First-principles data

We ran PBEsol+DMFT on rocksalt CNb (Fm-3m, #225) (-1% biaxial strain in the (110) plane) and found that its largest lasting moment of a d shell in the paramagnet is 0.061 μB, its largest instantaneous moment of a d shell is 1.654 μB and its mass enhancement of the quasiparticles is 1.057. When AlGeNi (P4/nmm, #129) is calculated with PBEsol+DMFT, the largest lasting moment of a d shell in the paramagnet is 0.039 μB, the largest instantaneous moment of a d shell is 0.949 μB and the mass enhancement of the quasiparticles is 1.099. When Ti2Pt2GeSi (R3m) (-1% biaxial strain in the (0001) plane) is calculated with PBEsol+DMFT, the largest lasting moment of a d shell in the paramagnet is 0.020 μB and the largest instantaneous moment of a d shell is 1.577 μB. When AlCV2 (R-3m, #166) is calculated with PBEsol+DMFT, the largest lasting moment of a d shell in the paramagnet is 0.214 μB, the largest instantaneous moment of a d shell is 1.802 μB and the mass enhancement of the quasiparticles is 1.250. We ran PBEsol+DMFT on Cl3Cu (C2/m, #12) (-2.4% uniaxial strain along [001]) and found that its largest lasting moment of a d shell in the paramagnet is 0.066 μB, its largest instantaneous moment of a d shell is 0.500 μB and its mass enhancement of the quasiparticles is 1.025. When CoMo3Rh2 (P-6m2, #187) (at 8 GPa) is calculated with PBEsol+DMFT, the largest lasting moment of a d shell in the paramagnet is 0.361 μB, the largest instantaneous moment of a d shell is 1.772 μB and the mass enhancement of the quasiparticles is 1.324. We ran PBEsol+DMFT on geikielite (MgO3Ti) (R-3, #148) and found that its largest lasting moment of a d shell in the paramagnet is 0.036 μB and its largest instantaneous moment of a d shell is 1.168 μB. When L12 Co3Ti (Pm-3m, #221) (-1.2% biaxial strain in the (110) plane) is calculated with PBEsol+DMFT, the largest lasting moment of a d shell in the paramagnet is 0.370 μB, the largest instantaneous moment of a d shell is 1.616 μB and the mass enhancement of the quasiparticles is 1.653. When Au3Pd (Fmmm, #69) is calculated with PBEsol+DMFT, the largest lasting moment of a d shell in the paramagnet is 0.000 μB, the largest instantaneous moment of a d shell is 0.623 μB and the mass enhancement of the quasiparticles is 1.013. When TiW2CN2 (Amm2) is calculated with PBEsol+DMFT, the largest lasting moment of a d shell in the paramagnet is 0.047 μB, the largest instantaneous moment of a d shell is 1.481 μB and the mass enhancement of the quasiparticles is 1.035. We ran PBEsol+DMFT on C54 TiSi2 (Fddd) and found that its largest lasting moment of a d shell in the paramagnet is 0.073 μB, its largest instantaneous moment of a d shell is 1.638 μB and its mass enhancement of the quasiparticles is 1.095. We ran PBEsol+DMFT on spinel GeNi2O4 (-2% biaxial strain in the (001) plane) and found that its largest lasting moment of a d shell in the paramagnet is 1.868 μB and its largest instantaneous moment of a d shell is 1.903 μB.